Calculated properties

With r²SCAN, we obtain for V_O + F near the interface of a-SiO₂ on a-InGaZnO₄ (1.3 Å from interface 1 on the amorphous InGaZnO₄ side) (remark: one site in one model; a lower structure may be missing; not checked against measurements) an E_bind (> 0 if bound) relative to interstitial F 5.1 Å into amorphous InGaZnO₄, EF at VBM (a-InGaZnO₄) of 0.60 eV, a binding energy (positive if bound) relative to interstitial F 5.1 Å into the amorphous InGaZnO₄, Fermi level at mid-gap of amorphous InGaZnO₄ of 1.64 eV and a F binding energy relative to interstitial F 5.1 Å into a-InGaZnO₄, positive if bound, EF at the CBM of a-InGaZnO₄ of 1.64 eV.